{"compound": "rhombohedral ordered Rb0.5K0.5AlBr4", "space_group": "R-3, No. 148", "method": "r2SCAN+rVV10", "electron effective mass in the ab plane [m₀]": 0.36, "me*[001] [m₀]": 0.41}